First-principles data

When Ru(CH$_{2}$CHCHCH$_{2}$)(CO)* dissociation into Ru(CH$_{2}$CHCHCH$_{2}$)* and CO* on Ru(0001) is calculated with harmonic transition-state theory on RPBE//rev-vdW-DF2, the log10(k$_{1}$/s⁻¹), forward step, T = 200 °C is 9.4, the log10(k$_{1}$/s⁻¹), forward step, T = 300 °C is 10.2, the log10(k$_{1}$/s⁻¹), forward step, T = 400 °C is 10.7 and the log₁₀(k_−1/s⁻¹), reverse step, per site with θ = 1 for each reacting adsorbate, T = 300 °C is 8.8.

We ran harmonic transition-state theory on optB88-vdW//rev-vdW-DF2 on the loss of one Cl atom from adsorbed MoOCl$_{4}$ to the Mo(110) surface, leaving MoOCl$_{3}$* and Cl*, at a silicon precoverage of 10.7 atoms per nm² (lateral cell area: 1.12 nm²) (remark: the same calculation in rev-vdW-DF2 missed its lab check on clean surfaces' barriers; the surface itself rearranges; an adsorbed state may be short-lived; it may split as it lands; a ligand has nearly left the adsorbed molecule; may be too fast, as any rise to the separated fragments isn't counted) and found that its log10(k$_{1}$/s⁻¹), forward step, T = 200 °C is 9.0, its log10(k$_{1}$/s⁻¹), forward step, T = 300 °C is 9.5 and its log10(k$_{1}$/s⁻¹), forward step, T = 400 °C is 9.9.

We ran harmonic transition-state theory on rev-vdW-DF2 on the reaction Al(C2H5)2(acac)* → Al(C2H5)(acac)* + C2H5* on Al/Sc-terminated Al3Sc(111) (acac: acetylacetonate) (remark: this method missed its lab check on barriers) and found that its log10(k$_{1}$/s⁻¹), forward step, T = 200 °C is 1.8, its log10(k$_{1}$/s⁻¹), forward step, T = 300 °C is 3.8, its log10(k$_{1}$/s⁻¹), forward step, T = 400 °C is 5.2, its log₁₀(k_−1/s⁻¹), reverse step, per site with θ = 1 for each reacting adsorbate, T = 300 °C is 1.9 and its log10 of the reactive uptake coefficient per gas-surface collision at T = 300 °C is -3.3.

We ran harmonic transition-state theory on rev-vdW-DF2 on the reaction CH2CH(O)CHC* + O* → CHCH(O)CHC* + OH* on Ir(111) (remark: this method missed its lab check on barriers; a much lower path may exist) and found that its 200 °C forward rate constant per site at unit coverages, log10(k/s⁻¹) is -1.4, its 300 °C forward rate constant per site at unit coverages, log10(k/s⁻¹) is 1.1, its 400 °C forward rate constant per site at unit coverages, log10(k/s⁻¹) is 2.9 and its log₁₀(k_−1/s⁻¹), reverse step, per site with θ = 1 for each reacting adsorbate, T = 300 °C is 6.2.